Relaxed structures from a DFT study of interstitial La at the perfect 60° dislocation in Si (Fd-3m)

They can include metastable forms and reference structures, such as a clean host or a free molecule. Learned potentials proposed many of the starting structures, and made any amorphous part.

The defect in the dipole's cell (LaSi576, charge +3), relaxed in r2SCAN:
577
Lattice="18.2425 -18.9558 -1.0481 21.6862 18.9558 0.6063 0 0 15.3992" pbc="T T T"
Si 23.771 -0.413 -0.16
Si 17.62 -2.76 -0.058
Si 25.878 0.495 -0.062
Si 19.832 -16.2 0.009
Si 22.116 -15.401 0.021
Si 15.471 -3.597 0.007
Si 22.086 -3.565 -0.028
Si 24.294 -2.742 0.005
Si 15.493 -15.427 0.063
Si 15.642 -13.076 0.132
Si 22.277 -13.033 0.071
Si 24.55 -12.272 0.113
Si 17.849 -12.247 0.087
Si 17.89 -9.889 0.106
Si 24.592 -9.877 0.111
Si 20.101 -9.086 0.083
Si 13.498 -6.83 0.143
Si 20.041 -6.723 0.053
Si 26.838 -6.655 0.131
Si 15.639 -5.949 0.087
Si 22.253 -5.928 0.055
Si 11.299 -3.179 0.141
Si 13.542 -9.148 0.172
Si 26.848 -9.082 0.171
Si 29.092 -5.775 0.198
Si 29.104 -3.319 0.17
Si 11.343 -9.875 0.339
Si 10.893 -0.931 0.33
Si 31.543 -2.638 0.36
Si 32.244 -0.339 0.439
Si 9.129 -6.142 0.478
Si 38.814 -0.427 0.514
Si 34.518 0.406 0.515
Si 6.915 -6.781 0.598
Si 9.144 -3.856 0.585
Si 34.959 2.738 0.728
Si 4.995 -2.747 0.752
Si 30.795 3.854 0.902
Si 33.03 6.776 0.878
Si 5.44 -0.412 0.966
Si 7.713 0.309 1.036
Si 1.161 0.413 0.971
Si 30.814 6.14 0.995
Si 8.402 2.619 1.132
Si 28.598 9.869 1.134
Si 29.049 0.919 1.246
Si 28.641 3.175 1.338
Si 10.841 3.287 1.342
Si 10.841 5.741 1.298
Si 26.438 6.813 1.322
Si 13.09 9.053 1.32
Si 26.401 9.134 1.296
Si 24.306 13.067 1.344
Si 17.672 5.914 1.432
Si 24.288 5.953 1.394
Si 13.093 6.628 1.361
Si 19.882 6.712 1.43
Si 19.836 9.074 1.399
Si 15.343 9.86 1.371
Si 22.046 9.88 1.372
Si 22.1 12.238 1.391
Si 15.397 12.256 1.372
Si 17.671 13.017 1.411
Si 24.464 15.418 1.415
Si 15.616 2.725 1.497
Si 22.293 2.753 1.544
Si 17.822 3.549 1.516
Si 24.436 3.604 1.488
Si 17.846 15.383 1.468
Si 20.13 16.188 1.473
Si 13.972 -0.457 1.675
Si 20.514 -0.416 1.736
Si 16.11 0.389 1.666
Si 27.179 -0.306 1.804
Si 22.684 0.412 1.756
Si 18.766 -15.397 1.943
Si 18.745 -3.57 1.883
Si 14.373 -2.806 1.926
Si 20.928 -2.76 1.876
Si 16.53 -16.236 1.965
Si 18.933 -13.037 2.001
Si 21.172 -12.237 1.996
Si 21.218 -9.87 2.007
Si 16.798 -9.095 2.036
Si 23.456 -9.083 2.026
Si 16.734 -6.743 2.012
Si 23.412 -6.704 1.99
Si 18.918 -5.928 1.97
Si 25.647 -5.891 2.029
Si 12.362 -3.907 2.045
Si 25.531 -3.507 1.954
Si 27.774 -2.622 2.02
Si 14.585 -12.257 2.065
Si 14.614 -9.921 2.093
Si 27.974 -9.925 2.114
Si 30.234 -6.627 2.145
Si 12.436 -6.188 2.12
Si 32.522 -5.886 2.244
Si 10.239 -9.159 2.301
Si 32.652 -3.503 2.287
Si 34.998 -2.763 2.348
Si 31.208 0.718 2.267
Si 10.231 -6.859 2.364
Si 35.516 -0.435 2.432
Si 5.867 -5.963 2.547
Si 8.127 -2.951 2.544
Si 37.784 0.383 2.45
Si 5.941 -3.637 2.645
Si 33.971 3.624 2.668
Si 10.846 -0.898 2.774
Si 31.768 2.946 2.758
Si 34.064 5.953 2.772
Si 2.201 -0.4 2.896
Si 4.487 0.405 2.934
Si 8.569 -0.669 2.957
Si 4.959 2.742 2.993
Si 29.717 6.836 2.969
Si 29.7 9.139 3.031
Si 7.303 3.464 3.059
Si 7.421 5.855 3.094
Si 27.551 6.063 3.234
Si 9.709 6.595 3.199
Si 11.962 9.895 3.224
Si 25.311 9.933 3.217
Si 12.146 2.624 3.322
Si 14.284 5.875 3.307
Si 16.516 6.693 3.343
Si 23.182 6.74 3.316
Si 16.482 9.073 3.307
Si 23.135 9.091 3.291
Si 18.72 9.859 3.323
Si 18.779 12.226 3.334
Si 25.349 12.26 3.253
Si 21.018 13.029 3.326
Si 25.549 2.807 3.419
Si 14.391 3.493 3.385
Si 21.163 3.565 3.449
Si 27.632 3.74 3.362
Si 21.001 5.923 3.362
Si 21.199 15.388 3.387
Si 23.442 16.219 3.368
Si 12.687 0.306 3.503
Si 18.983 2.751 3.464
Si 17.213 -0.423 3.635
Si 19.374 0.405 3.633
Si 23.907 -0.396 3.692
Si 26.066 0.496 3.706
Si 22.097 -3.558 3.82
Si 17.629 -2.765 3.798
Si 24.311 -2.742 3.844
Si 19.83 -16.197 3.856
Si 15.48 -15.427 3.898
Si 22.111 -15.394 3.869
Si 22.275 -13.029 3.919
Si 17.848 -12.249 3.934
Si 20.102 -9.084 3.93
Si 20.044 -6.72 3.898
Si 15.64 -5.954 3.942
Si 22.257 -5.924 3.9
Si 15.483 -3.601 3.852
Si 11.221 -2.998 3.855
Si 15.638 -13.073 3.969
Si 24.547 -12.268 3.959
Si 17.89 -9.889 3.954
Si 24.591 -9.876 3.958
Si 26.847 -9.08 4.018
Si 13.512 -6.87 4.048
Si 26.837 -6.656 3.973
Si 29.088 -5.771 4.036
Si 29.086 -3.322 3.99
Si 13.547 -9.179 4.051
Si 11.341 -9.898 4.193
Si 31.51 -2.644 4.186
Si 32.095 -0.318 4.192
Si 9.138 -6.095 4.316
Si 34.43 0.413 4.32
Si 6.925 -6.753 4.441
Si 9.136 -3.797 4.41
Si 38.821 -0.433 4.359
Si 5.02 -2.748 4.619
Si 34.939 2.737 4.555
Si 33.022 6.75 4.731
Si 1.146 0.418 4.813
Si 30.808 3.796 4.76
Si 5.542 -0.423 4.857
Si 30.808 6.094 4.853
Si 7.884 0.289 4.975
Si 8.435 2.625 4.993
Si 28.601 9.895 4.979
Si 26.422 6.865 5.123
Si 26.396 9.175 5.122
Si 10.856 3.296 5.201
Si 10.847 5.746 5.151
Si 24.291 5.96 5.235
Si 13.096 6.633 5.212
Si 13.09 9.058 5.167
Si 15.344 9.857 5.224
Si 22.046 9.884 5.223
Si 15.399 12.249 5.222
Si 22.101 12.242 5.243
Si 24.312 13.061 5.205
Si 15.604 2.725 5.343
Si 28.722 2.997 5.301
Si 24.433 3.608 5.321
Si 17.668 5.911 5.283
Si 19.88 6.71 5.282
Si 19.836 9.074 5.25
Si 17.671 13.013 5.261
Si 17.846 15.377 5.31
Si 24.48 15.416 5.278
Si 20.127 16.184 5.321
Si 22.292 2.76 5.386
Si 17.816 3.544 5.365
Si 13.837 -0.503 5.498
Si 16.002 0.378 5.501
Si 20.542 -0.413 5.567
Si 22.705 0.419 5.557
Si 18.751 -3.571 5.736
Si 20.933 -2.759 5.721
Si 27.243 -0.334 5.674
Si 16.521 -16.23 5.806
Si 18.763 -15.399 5.791
Si 18.931 -13.039 5.85
Si 21.171 -12.24 5.847
Si 23.409 -6.709 5.838
Si 18.927 -5.928 5.819
Si 12.29 -3.737 5.808
Si 25.528 -3.518 5.798
Si 14.376 -2.809 5.763
Si 14.603 -12.27 5.919
Si 21.216 -9.872 5.857
Si 16.804 -9.093 5.886
Si 23.455 -9.088 5.874
Si 16.744 -6.739 5.862
Si 12.388 -6.061 5.936
Si 25.644 -5.899 5.876
Si 27.775 -2.652 5.859
Si 14.632 -9.945 5.952
Si 27.974 -9.92 5.961
Si 30.234 -6.62 5.983
Si 10.244 -9.14 6.14
Si 32.522 -5.878 6.087
Si 32.653 -3.488 6.111
Si 10.222 -6.838 6.203
Si 34.999 -2.758 6.185
Si 35.495 -0.425 6.232
Si 31.39 0.668 6.185
Si 37.776 0.388 6.279
Si 29.103 0.877 6.326
Si 5.884 -5.957 6.403
Si 8.188 -2.95 6.418
Si 5.985 -3.627 6.511
Si 34.016 3.632 6.524
Si 31.831 2.944 6.616
Si 34.082 5.957 6.624
Si 2.177 -0.396 6.725
Si 4.445 0.417 6.744
Si 4.957 2.748 6.834
Si 29.712 6.859 6.803
Si 8.771 -0.726 6.915
Si 7.302 3.479 6.899
Si 7.419 5.865 6.938
Si 29.705 9.159 6.871
Si 27.508 6.187 7.048
Si 9.708 6.602 7.047
Si 27.58 3.904 7.114
Si 23.14 9.093 7.14
Si 11.962 9.9 7.071
Si 25.326 9.912 7.08
Si 25.366 12.249 7.112
Si 12.148 2.592 7.181
Si 25.553 2.838 7.25
Si 14.387 3.483 7.238
Si 14.28 5.868 7.158
Si 21.008 5.921 7.211
Si 16.513 6.687 7.195
Si 23.189 6.742 7.163
Si 16.481 9.066 7.157
Si 18.717 9.857 7.174
Si 18.776 12.224 7.183
Si 21.013 13.026 7.178
Si 21.191 15.385 7.234
Si 23.426 16.223 7.211
Si 18.984 2.751 7.311
Si 21.165 3.562 7.297
Si 17.211 -0.419 7.448
Si 12.75 0.279 7.426
Si 23.812 -0.402 7.53
Si 19.386 0.405 7.457
Si 25.938 0.49 7.461
Si 17.62 -2.76 7.64
Si 19.831 -16.2 7.706
Si 22.116 -15.401 7.72
Si 22.255 -5.925 7.749
Si 15.471 -3.597 7.706
Si 22.088 -3.561 7.669
Si 24.296 -2.738 7.677
Si 15.502 -15.424 7.758
Si 15.646 -13.074 7.829
Si 22.277 -13.033 7.77
Si 24.55 -12.272 7.811
Si 17.852 -12.245 7.785
Si 17.892 -9.886 7.804
Si 24.592 -9.878 7.809
Si 20.103 -9.084 7.781
Si 13.498 -6.831 7.842
Si 20.044 -6.721 7.751
Si 26.838 -6.656 7.819
Si 15.64 -5.949 7.786
Si 29.104 -3.319 7.828
Si 11.298 -3.179 7.84
Si 13.543 -9.149 7.87
Si 26.848 -9.082 7.868
Si 29.093 -5.775 7.884
Si 11.342 -9.876 8.037
Si 31.546 -2.643 8.038
Si 10.892 -0.932 8.03
Si 32.284 -0.35 8.065
Si 9.129 -6.141 8.178
Si 38.81 -0.427 8.205
Si 34.547 0.406 8.194
Si 6.915 -6.78 8.3
Si 9.144 -3.856 8.285
Si 34.97 2.742 8.414
Si 4.995 -2.746 8.452
Si 30.804 3.849 8.571
Si 33.031 6.773 8.571
Si 5.439 -0.411 8.666
Si 7.712 0.309 8.736
Si 1.159 0.413 8.67
Si 30.812 6.138 8.689
Si 29.063 0.939 8.752
Si 8.402 2.619 8.832
Si 28.598 9.87 8.834
Si 28.643 3.176 9.024
Si 10.84 3.287 9.041
Si 10.84 5.741 8.996
Si 26.434 6.821 9.024
Si 13.09 9.054 9.012
Si 26.4 9.141 9.001
Si 24.305 13.067 9.045
Si 17.672 5.913 9.131
Si 24.287 5.956 9.088
Si 13.092 6.629 9.06
Si 19.881 6.712 9.129
Si 19.836 9.074 9.098
Si 15.344 9.856 9.072
Si 22.046 9.88 9.072
Si 22.1 12.239 9.091
Si 15.399 12.25 9.065
Si 17.671 13.017 9.11
Si 24.463 15.418 9.115
Si 15.615 2.724 9.195
Si 22.29 2.757 9.239
Si 17.821 3.549 9.214
Si 24.432 3.605 9.164
Si 17.846 15.384 9.154
Si 20.13 16.188 9.172
Si 13.97 -0.458 9.375
Si 20.523 -0.413 9.43
Si 27.139 -0.287 9.413
Si 16.108 0.389 9.365
Si 22.696 0.417 9.434
Si 18.77 -15.395 9.643
Si 18.745 -3.568 9.582
Si 25.495 -3.508 9.643
Si 14.373 -2.807 9.626
Si 20.928 -2.758 9.571
Si 16.534 -16.231 9.664
Si 18.935 -13.035 9.7
Si 21.174 -12.236 9.696
Si 21.218 -9.868 9.706
Si 16.8 -9.093 9.735
Si 23.457 -9.083 9.723
Si 16.735 -6.741 9.711
Si 23.409 -6.703 9.687
Si 18.919 -5.927 9.668
Si 25.648 -5.894 9.719
Si 12.362 -3.908 9.745
Si 27.751 -2.658 9.673
Si 14.592 -12.251 9.762
Si 14.616 -9.916 9.792
Si 27.972 -9.927 9.81
Si 30.241 -6.635 9.822
Si 12.435 -6.19 9.82
Si 32.528 -5.895 9.941
Si 31.333 0.789 9.863
Si 10.238 -9.162 10
Si 32.668 -3.509 9.953
Si 35.012 -2.765 10.045
Si 10.23 -6.861 10.063
Si 35.525 -0.437 10.118
Si 5.867 -5.963 10.247
Si 8.126 -2.951 10.244
Si 37.794 0.387 10.151
Si 5.941 -3.637 10.346
Si 33.998 3.64 10.358
Si 10.845 -0.899 10.475
Si 31.786 3.001 10.458
Si 34.071 5.966 10.469
Si 2.199 -0.399 10.595
Si 4.485 0.405 10.634
Si 8.569 -0.669 10.657
Si 4.958 2.742 10.693
Si 29.717 6.833 10.665
Si 29.699 9.136 10.73
Si 7.303 3.463 10.759
Si 7.42 5.854 10.793
Si 27.55 6.061 10.932
Si 9.709 6.593 10.898
Si 11.963 9.886 10.921
Si 25.309 9.935 10.92
Si 12.146 2.623 11.022
Si 27.625 3.73 11.044
Si 14.284 5.875 11.005
Si 16.517 6.691 11.044
Si 23.182 6.736 11.015
Si 16.483 9.07 11.006
Si 23.135 9.089 10.991
Si 18.721 9.858 11.023
Si 18.78 12.225 11.032
Si 25.347 12.262 10.955
Si 21.018 13.029 11.027
Si 25.531 2.826 11.107
Si 14.391 3.493 11.084
Si 21.159 3.565 11.145
Si 20.999 5.922 11.06
Si 21.199 15.388 11.085
Si 23.441 16.22 11.068
Si 12.687 0.305 11.203
Si 18.98 2.75 11.161
Si 17.214 -0.424 11.332
Si 19.375 0.405 11.327
Si 23.883 -0.404 11.388
Si 26.03 0.513 11.394
Si 22.085 -3.56 11.519
Si 17.628 -2.766 11.497
Si 24.299 -2.743 11.544
Si 19.83 -16.196 11.557
Si 15.498 -15.413 11.6
Si 22.112 -15.395 11.569
Si 22.274 -13.029 11.619
Si 17.853 -12.244 11.635
Si 20.103 -9.083 11.63
Si 20.043 -6.719 11.598
Si 15.638 -5.957 11.641
Si 22.257 -5.925 11.6
Si 15.482 -3.602 11.551
Si 11.22 -3 11.554
La 29.212 -0.431 11.575
Si 15.642 -13.062 11.671
Si 24.547 -12.271 11.659
Si 17.891 -9.885 11.654
Si 24.586 -9.88 11.658
Si 26.843 -9.094 11.718
Si 13.51 -6.872 11.747
Si 26.812 -6.671 11.674
Si 29.085 -5.862 11.742
Si 29.04 -3.437 11.703
Si 13.545 -9.183 11.751
Si 11.337 -9.902 11.893
Si 31.574 -2.662 11.877
Si 32.199 -0.275 11.886
Si 9.138 -6.097 12.015
Si 34.519 0.448 12.037
Si 6.924 -6.755 12.14
Si 9.136 -3.798 12.109
Si 38.82 -0.433 12.063
Si 5.02 -2.748 12.319
Si 34.951 2.775 12.264
Si 33.019 6.743 12.432
Si 1.146 0.419 12.514
Si 30.793 3.789 12.468
Si 5.541 -0.423 12.556
Si 30.801 6.093 12.553
Si 7.884 0.289 12.674
Si 8.435 2.625 12.693
Si 28.6 9.892 12.678
Si 26.422 6.857 12.825
Si 26.396 9.169 12.821
Si 10.856 3.295 12.9
Si 10.847 5.745 12.851
Si 24.289 5.955 12.935
Si 13.096 6.631 12.911
Si 13.092 9.055 12.867
Si 19.836 9.073 12.95
Si 15.346 9.855 12.924
Si 22.047 9.88 12.923
Si 15.402 12.247 12.921
Si 22.101 12.24 12.943
Si 24.312 13.063 12.905
Si 15.604 2.724 13.043
Si 28.706 2.969 12.987
Si 24.422 3.6 13.028
Si 17.668 5.909 12.983
Si 19.88 6.709 12.982
Si 17.674 13.01 12.96
Si 17.851 15.374 13.011
Si 24.479 15.417 12.978
Si 20.131 16.183 13.021
Si 22.28 2.76 13.085
Si 17.817 3.542 13.066
Si 13.838 -0.503 13.196
Si 16.003 0.377 13.199
Si 20.535 -0.415 13.262
Si 22.695 0.421 13.263
Si 18.748 -3.573 13.436
Si 20.93 -2.761 13.425
Si 16.522 -16.227 13.513
Si 18.765 -15.398 13.493
Si 21.172 -12.239 13.548
Si 23.405 -6.706 13.541
Si 18.925 -5.93 13.52
Si 12.289 -3.739 13.508
Si 25.499 -3.517 13.504
Si 14.375 -2.811 13.463
Si 27.096 -0.319 13.533
Si 18.932 -13.037 13.552
Si 14.598 -12.275 13.621
Si 21.216 -9.871 13.557
Si 16.801 -9.095 13.586
Si 23.455 -9.087 13.576
Si 16.741 -6.741 13.562
Si 12.387 -6.063 13.636
Si 25.644 -5.901 13.585
Si 27.759 -2.67 13.611
Si 14.628 -9.948 13.653
Si 27.973 -9.922 13.665
Si 30.242 -6.633 13.709
Si 10.241 -9.144 13.841
Si 32.526 -5.875 13.784
Si 32.665 -3.479 13.846
Si 10.221 -6.841 13.902
Si 35.014 -2.758 13.889
Si 31.363 0.661 13.927
Si 35.502 -0.427 13.97
Si 37.783 0.391 13.986
Si 5.884 -5.958 14.102
Si 8.188 -2.95 14.117
Si 5.986 -3.628 14.209
Si 29.045 0.915 14.23
Si 34.002 3.625 14.238
Si 31.802 2.952 14.335
Si 34.073 5.954 14.329
Si 2.178 -0.396 14.426
Si 4.446 0.417 14.444
Si 4.957 2.748 14.534
Si 29.71 6.852 14.508
Si 8.772 -0.727 14.614
Si 7.303 3.478 14.599
Si 7.419 5.865 14.639
Si 29.702 9.153 14.57
Si 27.509 6.164 14.742
Si 9.708 6.6 14.747
Si 27.568 3.875 14.825
Si 23.141 9.09 14.84
Si 11.965 9.888 14.775
Si 25.326 9.911 14.779
Si 25.366 12.248 14.81
Si 12.149 2.592 14.881
Si 14.388 3.482 14.938
Si 14.281 5.867 14.859
Si 21.008 5.92 14.912
Si 16.513 6.686 14.895
Si 23.19 6.737 14.866
Si 16.481 9.066 14.858
Si 18.718 9.856 14.873
Si 18.776 12.222 14.884
Si 21.014 13.025 14.877
Si 21.191 15.384 14.936
Si 23.426 16.224 14.91
Si 18.984 2.75 15.012
Si 25.532 2.83 14.963
Si 21.165 3.561 15.003
Si 17.211 -0.419 15.147
Si 12.752 0.279 15.125
Si 19.385 0.404 15.159
